DFT results

r2SCAN+rVV10 predicts that ordered LaCuSb$_{1.5}$As$_{0.5}$ (I4mm, tetragonal) has an energy of formation of -0.88 eV/atom.
GGA-PBEsol predicts that Hf$_2$ReMn (Fm$\bar{3}$m, cubic) has an energy of formation of -0.18 eV/atom.
r²SCAN predicts that YbLuMg$_2$ (Fm$\bar{3}$m, cubic) has an energy of formation of -0.06 eV/atom.
r²SCAN predicts that RbTaAs2 (R-3m) has an energy of formation of -0.49 eV/atom.